Calculated properties

compound	symmetry	system	functional	remark	result
θ-Al2O3	C2/m	C migration by the vacancy mechanism, path: the lowest for long-range travel along one line, on O's site, paired with a vacancy of O, charge -2	DD-r²SCAN	a rival form or path lies close; not checked against measurements	activation volume for migration (positive when the barrier increases with pressure) -3.3 Å^3; biaxial strain sensitivity of the activation energy for migration, (001) plane, tension positive 264 meV/%; strain coefficient of the migration energy under uniaxial tension along [100] 201 meV/%
gas-phase reaction SiHCl3 + PH3 → PH2SiCl3 + H2	-	-	ωB97M-V//ωB97X-D3(BJ)	-	Eckart tunneling correction factor for the highest transition state at 100 °C 16; Eckart tunneling correction factor for the highest transition state at 200 °C 3.8; Eckart tunneling correction factor for the highest transition state at 300 °C 2.3; Eckart tunneling correction factor for the highest transition state at 400 °C 1.8